Computed values

r2SCAN+rVV10 predicts that a free-standing (001) film of 6 cation layers cut from polar orthorhombic (Pca21) ZrO2 (polar axis c, 1×2 cell, with 2 × (OH⁻ added on the positive face and H⁺ added on the negative face), doped with 2 In for Zr and 1 O vacancy per 53 Å² cell, dopants in the outermost cation layer at the polarization's negative face) (remark: not checked against measurements) has a ⟨ECoN⟩ of In of 4.9, an average In bond length of 2.117 Å, an average Bader charge on the indium atoms of 1.92 e, a d_min(In–In) of 3.72 Å, a nearest oxygen vacancy–indium distance of 2.21 Å and an average change in host bond vectors far from the dopant sites of 0.01 Å.